Simulation summary

We ran PET-OMAD-S (machine-learned potential) on TiRuAl [Amm2] (+1.5% uniaxial strain along [001]) and found that its E_strain is 1.987 meV/atom and its σ_uniaxial (tensile > 0) is 2.858 GPa. We ran r2SCAN on La2Au6Al [P-3m1] (-1.6% uniaxial strain along [0001]) and found that its a-axis lattice constant is 6.407 Å, its c-axis lattice parameter is 5.479 Å, its density is 12.67 g/cm³, its mean nearest-neighbor separation is 2.723 Å, its shortest Au–neighbor distance in the first coordination shell is 2.603 Å and its longest Au bond length in the first coordination shell is 3.444 Å. We ran HSE06+D3 on monoclinic C2H4N2O2 [P21/c] (at 6 GPa) and found that its calculated energy gap is 4.67 eV. When trigonal BeMn2Se2Te [P3m1] is calculated with r2SCAN (remark: not the ground state), the Debye temperature Θ_D from the average sound velocity is 228.0 K. When tetragonal ordered Ba0.5Sr0.5TiO3 [P4/mmm] is calculated with rigid-ion Morse (force field), the volume is 12.4 Å3/atom. When PtAuPb2 [Pmma] is calculated with MS2 (remark: doubtful: it includes the strain energy of another functional's geometry), the energy difference ΔE with respect to the P-3m1 phase is 47.06 meV/atom. We ran r2SCAN on cubic Co7Sn [Fm-3m] and found that its density of electronic states g(E) within roughly 0.2 eV on either side of the Fermi level is 0.638 states/eV per atom, its spin polarization ratio near the Fermi energy is -46.90 % and its largest local spin magnetic moment μ_spin is 1.863 μB. When tetragonal BaSr3Pd [I4mm] is calculated with HSE06, the calculated energy gap is 0.00 eV. We ran r²SCAN+D3(BJ) on PdTeI2 [P21/m] (+0.75% shear strain between [100] and [010]) (remark: doubtful: this method may have relaxed the cell to another structure than the given one) and found that its density of electronic states g(E) within roughly 0.2 eV on either side of the Fermi level is 0.071 states/eV per atom. When UNiP2 [P4/nmm] is calculated with PET-OMat-S (machine-learned potential), the elastic stiffness coefficient c44 is 86.06 GPa, the ν (Hill average) is 0.266, the speed of sound (longitudinal, polycrystalline) is 4.995 km/s, the polycrystalline transverse sound velocity is 2.821 km/s and the Debye temperature Θ_D from the average sound velocity is 372.2 K. We ran PBEsol on Mg6MnAs2 [P-62m] (+0.75% uniaxial strain along [0001]) and found that its net magnetic moment μ is 0.40 μB per atom. We ran HSE06 on tetragonal TaNi2Al5 [I4/mmm] and found that its volume is 13.8 Å3/atom.